{"formula": "TaNbSb2O10", "sg": "Amm2", "xc": "PBEsol", "lowest optical phonon at the zone centre (negative if imaginary) [cm⁻¹]": 64.41, "mean electronic relative permittivity": 3.763, "long-wavelength refractive index (mean over directions)": 1.940}
{"formula": "Ba2MnH7", "sg": "Cm", "xc": "HISS+SOC", "mean electron effective mass [electron masses]": 0.70}
{"formula": "Sc₄InGaN₆", "sg": "P2/m", "xc": "rev-vdW-DF2", "calculated smallest direct gap [eV]": 1.043}
{"formula": "Zr₂PdSi₂", "sg": "P4/mbm", "xc": "PBEsol", "formation energy [eV per atom]": -1.01}